Simulation summary

Within HSE06, ordered Mo₁.₅W₀.₅OsTe₄ (P1) is found to have a mean separation ⟨d⟩ between tungsten and its 9 closest neighbors of 2.730 Å.